With transition-state theory on RPBE with r2SCAN+rVV10's prefactor, we obtain for an adsorbed Cu monomer on two Cu monolayers grown pseudomorphically on Ru(0001) (remark: not checked against measurements; the added element's arrangement is assumed; only a scale, as the barrier is under 3 kT) a hopping rate per path in the easiest direction at 25 °C of 2.8e+11 s⁻¹, a hopping rate per path in the easiest direction at 100 °C of 4.3e+11 s⁻¹, a hopping rate per path in the easiest direction at 250 °C of 6.9e+11 s⁻¹ and a hopping rate per path in the easiest direction at 400 °C of 9e+11 s⁻¹.
With transition-state theory on RPBE with r2SCAN+rVV10's prefactor, we obtain for a single W adatom on Pt(111) (remark: the same calculation in r2SCAN+rVV10 missed its lab check on barriers) a hopping rate per path in the easiest direction at 25 °C of 1.7e+06 s⁻¹, a hopping rate per path in the easiest direction at 100 °C of 3.3e+07 s⁻¹, a hopping rate per path in the easiest direction at 250 °C of 9.7e+08 s⁻¹ and a hopping rate per path in the easiest direction at 400 °C of 6.3e+09 s⁻¹.
Calculations on a single Al adatom on clean Si(100)-p(2×2) with buckled dimers with transition-state theory on r2SCAN+rVV10 (remark: this method missed its lab check on barriers; may depend on the cell and k-mesh) yield a hopping rate per path in the easiest direction at 25 °C of 3e+07 s⁻¹, a hopping rate per path in the easiest direction at 100 °C of 3.1e+08 s⁻¹, a hopping rate per path in the easiest direction at 250 °C of 4.4e+09 s⁻¹ and a hopping rate per path in the easiest direction at 400 °C of 1.9e+10 s⁻¹.
With transition-state theory on rev-vdW-DF2 with r2SCAN+rVV10's prefactor, we obtain for a single Ta adatom on uncoated AlN(10-10) (remark: the same calculation in r2SCAN+rVV10 missed its lab check on barriers; assumes that the spin changes freely along the path) a hopping rate per path in the easiest direction at 25 °C of 0.071 s⁻¹, a hopping rate per path in the easiest direction at 100 °C of 43 s⁻¹, a hopping rate per path in the easiest direction at 250 °C of 64000 s⁻¹ and a hopping rate per path in the easiest direction at 400 °C of 3.7e+06 s⁻¹.
Calculations on a single Ti atom adsorbed on Ta(110) with transition-state theory on PBEsol with r2SCAN+rVV10's prefactor (remark: the same calculation in r2SCAN+rVV10 missed its lab check on barriers; functionals disagree on its spin) yield a hopping rate per path in the easiest direction at 25 °C of 2.2e+07 s⁻¹, a hopping rate per path in the easiest direction at 100 °C of 2.2e+08 s⁻¹, a hopping rate per path in the easiest direction at 250 °C of 3e+09 s⁻¹ and a hopping rate per path in the easiest direction at 400 °C of 1.3e+10 s⁻¹.
Calculations on a single Ru adatom on uncoated GaAs(110) with transition-state theory on PBEsol with r2SCAN+rVV10's prefactor (remark: the same calculation in r2SCAN+rVV10 missed its lab check on barriers; it lies within the top layers, so is no ordinary adatom; functionals disagree on its spin) yield a hopping rate per path in the easiest direction at 25 °C of 4.4e-11 s⁻¹, a hopping rate per path in the easiest direction at 100 °C of 1.6e-06 s⁻¹, a hopping rate per path in the easiest direction at 250 °C of 0.26 s⁻¹ and a hopping rate per path in the easiest direction at 400 °C of 200 s⁻¹.
Calculations on a single Mo adatom on the Cu_0.75Ag_0.25 top layer of Cu(100) with transition-state theory on r2SCAN+rVV10 (remark: not checked against measurements; the search for paths was incomplete; the adatom is metastable, as it's lower once it enters or rearranges the surface; a saddle lies slightly off the traced path; the added element's arrangement is assumed) yield a hopping rate per path in the easiest direction at 25 °C of 580000 s⁻¹, a hopping rate per path in the easiest direction at 100 °C of 1.3e+07 s⁻¹, a hopping rate per path in the easiest direction at 250 °C of 4.8e+08 s⁻¹ and a hopping rate per path in the easiest direction at 400 °C of 3.5e+09 s⁻¹.
With transition-state theory on RPBE, we obtain for a single Ru atom adsorbed on Co(10-10) (remark: the same calculation in r2SCAN+rVV10 missed its lab check on barriers) a hopping rate per path in the easiest direction at 25 °C of 1.1e+11 s⁻¹.
With transition-state theory on r2SCAN+rVV10, we obtain for one ruthenium adatom on a 1×1 commensurate niobium overlayer two atomic layers thick on Mo(110) (remark: not checked against measurements; the added element's arrangement is assumed) a hopping rate per path in the easiest direction at 25 °C of 190000 s⁻¹, a hopping rate per path in the easiest direction at 100 °C of 4.6e+06 s⁻¹, a hopping rate per path in the easiest direction at 250 °C of 1.7e+08 s⁻¹ and a hopping rate per path in the easiest direction at 400 °C of 1.3e+09 s⁻¹.
Calculations on a single Co adatom on monolayer WS₂ with transition-state theory on HSE06//r2SCAN+rVV10 with r2SCAN+rVV10's prefactor (remark: the same calculation in r2SCAN+rVV10 missed its lab check on barriers) yield a hopping rate per path in the easiest direction at 25 °C of 6.1 s⁻¹, a hopping rate per path in the easiest direction at 100 °C of 1500 s⁻¹, a hopping rate per path in the easiest direction at 250 °C of 800000 s⁻¹ and a hopping rate per path in the easiest direction at 400 °C of 2.6e+07 s⁻¹.
Calculations on Ru/Ir(111) (single adatom, 1.5% biaxial tensile strain) with transition-state theory on PBEsol with r2SCAN+rVV10's prefactor (remark: not checked against measurements; functionals disagree on its spin) yield a hopping rate per path in the easiest direction at 25 °C of 8800 s⁻¹, a hopping rate per path in the easiest direction at 100 °C of 440000 s⁻¹, a hopping rate per path in the easiest direction at 250 °C of 3.8e+07 s⁻¹ and a hopping rate per path in the easiest direction at 400 °C of 4.5e+08 s⁻¹.
Calculations on an isolated Si atom on pristine Pnma-NiSi(010) (b < a, c) with transition-state theory on RPBE with r2SCAN+rVV10's prefactor (remark: the same calculation in r2SCAN+rVV10 missed its lab check on barriers; the thin slab distorts; the surface is metastable, as it has a lower form) yield a hopping rate per path in the easiest direction at 25 °C of 0.00016 s⁻¹, a hopping rate per path in the easiest direction at 100 °C of 0.35 s⁻¹, a hopping rate per path in the easiest direction at 250 °C of 2200 s⁻¹ and a hopping rate per path in the easiest direction at 400 °C of 290000 s⁻¹.
With transition-state theory on r2SCAN+rVV10, we obtain for an isolated Mo adatom on one pseudomorphic Mo layer grown on W(110) (remark: not checked against measurements; the added element's arrangement is assumed) a hopping rate per path in the easiest direction at 25 °C of 50 s⁻¹, a hopping rate per path in the easiest direction at 100 °C of 6700 s⁻¹, a hopping rate per path in the easiest direction at 250 °C of 1.8e+06 s⁻¹ and a hopping rate per path in the easiest direction at 400 °C of 4e+07 s⁻¹.
With transition-state theory on RPBE with rev-vdW-DF2's prefactor, we obtain for a lone Mg atom on otherwise adsorbate-free θ-TaN(0001) with Ta as the outermost layer (remark: the same calculation in r2SCAN+rVV10 missed its lab check on barriers) a hopping rate per path in the easiest direction at 25 °C of 2.2e+10 s⁻¹ and a hopping rate per path in the easiest direction at 100 °C of 5.8e+10 s⁻¹.
With transition-state theory on RPBE with PBEsol's prefactor, we obtain for Ir/Ti(0001) (single adatom, 1.5% biaxial tensile strain) (remark: not checked against measurements) a hopping rate per path in the easiest direction at 25 °C of 3.3e+07 s⁻¹, a hopping rate per path in the easiest direction at 100 °C of 3.1e+08 s⁻¹, a hopping rate per path in the easiest direction at 250 °C of 4e+09 s⁻¹ and a hopping rate per path in the easiest direction at 400 °C of 1.6e+10 s⁻¹.
Calculations on a single Cu adatom on bare rutile TiO2(110) with transition-state theory on r2SCAN+rVV10 (remark: this method missed its lab check on barriers; may depend on the cell and k-mesh; depends on the slab's thickness) yield a hopping rate per path in the easiest direction at 25 °C of 22000 s⁻¹, a hopping rate per path in the easiest direction at 100 °C of 940000 s⁻¹, a hopping rate per path in the easiest direction at 250 °C of 6.8e+07 s⁻¹ and a hopping rate per path in the easiest direction at 400 °C of 7.2e+08 s⁻¹.
Calculations on an isolated Cu adatom on Rh(111) covered with 0.25 ML of C with transition-state theory on RPBE with PBEsol's prefactor (remark: not checked against measurements; the added element's arrangement is assumed) yield a hopping rate per path in the easiest direction at 25 °C of 7.1e+06 s⁻¹, a hopping rate per path in the easiest direction at 100 °C of 9.6e+07 s⁻¹, a hopping rate per path in the easiest direction at 250 °C of 1.9e+09 s⁻¹ and a hopping rate per path in the easiest direction at 400 °C of 9.7e+09 s⁻¹.
With transition-state theory on r2SCAN+rVV10, we obtain for a single Rh adatom on uncoated TiC(100) (remark: this method missed its lab check on barriers) a hopping rate per path in the easiest direction at 25 °C of 4.7e+07 s⁻¹, a hopping rate per path in the easiest direction at 100 °C of 4.6e+08 s⁻¹, a hopping rate per path in the easiest direction at 250 °C of 6.3e+09 s⁻¹ and a hopping rate per path in the easiest direction at 400 °C of 2.7e+10 s⁻¹.
Calculations on a single Sb atom adsorbed on Ag(111) with transition-state theory on r2SCAN+rVV10 (remark: this method missed its lab check on barriers; only a scale, as the barrier is under 3 kT) yield a hopping rate per path in the easiest direction at 25 °C of 1.3e+11 s⁻¹, a hopping rate per path in the easiest direction at 100 °C of 2.1e+11 s⁻¹, a hopping rate per path in the easiest direction at 250 °C of 3.8e+11 s⁻¹ and a hopping rate per path in the easiest direction at 400 °C of 5.3e+11 s⁻¹.
Calculations on a single Au adatom on Au(111) under 1.5% biaxial compressive strain with transition-state theory on RPBE with r2SCAN+rVV10's prefactor (remark: not checked against measurements) yield a hopping rate per path in the easiest direction at 25 °C of 3e+10 s⁻¹ and a hopping rate per path in the easiest direction at 100 °C of 6.4e+10 s⁻¹.
With transition-state theory on PBEsol with r2SCAN+rVV10's prefactor, we obtain for a single Zn adatom on uncoated GaN(10-10) (remark: the same calculation in r2SCAN+rVV10 missed its lab check on barriers) a hopping rate per path in the easiest direction at 25 °C of 1300 s⁻¹, a hopping rate per path in the easiest direction at 100 °C of 130000 s⁻¹, a hopping rate per path in the easiest direction at 250 °C of 2.6e+07 s⁻¹ and a hopping rate per path in the easiest direction at 400 °C of 4.9e+08 s⁻¹.